When wurtzite AlN with Ca on 2.08% of the cation sites and O on 2.08% of the anion sites (stress-free, one quasi-random Al47CaN47O cell) is calculated with DFT-HSE06 (remark: the same calculation in r2SCAN+rVV10 missed its lab check), the squared thickness-mode coupling factor k_t² is 7.6 %. We ran DFT-HSE06 on Mg/Ti co-substituted wurtzite GaN with cation-site fractions of 12.5% Mg and 12.5% Ti (stress-free, one quasi-random Ga36Mg6Ti6N48 cell) (remark: not checked against measurements) and found that its squared thickness-mode coupling factor k_t² is 3.2 %.